{"compound": "CaMoN3", "space_group": "C2/m", "system": "at 600 K", "method": "r²SCAN", "lattice thermal conductivity [W/(m K)]": 3.4, "isotopically pure lattice thermal conductivity [W/(m K)]": 3.5, "lattice thermal conductivity in 100 nm grains [W/(m K)]": 2.9, "lattice thermal diffusivity [mm²/s]": 1.3, "heat capacity weighted anharmonic linewidth percent of frequency": 4.8}
{"compound": "Ba8RhPtAu2", "space_group": "#10", "system": "gold-197 Mössbauer spectra", "method": "r²SCAN", "quadrupole splitting (Au) [mm/s]": 0.84, "field gradient Vzz (Au) [×10²¹ V/m²]": 7.63, "field gradient's asymmetry (Au)": 0.47}